Calculated properties

With PET-OMAD-S (machine-learned potential), we obtain for Ga₄P₃Bi (No. 121) a formation energy of -0.23 eV/atom. Calculations on In₅N₃As₂ (No. 139) with MS-B86bl (remark: doubtful: it includes the strain energy of another functional's geometry) yield a formation energy of 0.55 eV/atom. With r²SCAN, we obtain for ScPtAuCu (Pmmm) a computed band gap of 0.00 eV. With r²SCAN, we obtain for ZrFe5B2 (Immm) a volume of 11.2 Å³/atom. Calculations on CaSe2 (Pna21) with mBJ yield a hole mass (harmonic mean over directions) of 0.569 m_e. With HSE, we obtain for CaHgGe (No. 186) a density of states within about 0.2 eV of the Fermi level of 0.044 states/eV per atom. With LAK, we obtain for SO2 (Cc) a computed band gap of 3.24 eV. Calculations on Na₆AsPS₈ (No. 6) (uniaxial ε_[001] = +2%, ε_⊥ = 0) with SG4 (remark: doubtful) yield a mean electron effective mass of 1.92 m_e. With HSE, we obtain for ZrCoNi₂Al₄ (No. 123) a computed band gap of 0.00 eV. With HSE, we obtain for Mo₂CrPtN (No. 123) (remark: doubtful) a density of states within about 0.2 eV of the Fermi level of 0.381 states/eV per atom, a spin polarisation near the Fermi level of -21.25 % and a largest spin moment on one atom of 2.762 μB. Calculations on MoSeTe (No. 1) with optPBE-vdW yield a density of states within about 0.4 eV of the Fermi level of 0.328 states/eV per atom. Calculations on TiMnPd₆ (No. 123) (P = 10 GPa) with AM05 yield a density of states within about 0.2 eV of the Fermi level of 0.694 states/eV per atom, a spin polarisation near the Fermi level of 24.76 % and a largest spin moment on one atom of 3.748 μB.